{"formula": "adlayer of Cp on Si-terminated IrSi(011) (axes b < a < c)", "case": "cell cross-section 1.57 nm^2", "xc": "optB88-vdW//rev-vdW-DF2", "remark": "not checked against measurements", "integral formation energy per adsorbate at 5.1 nm⁻², CH4(g)/H2(g) references [eV]": 5.47}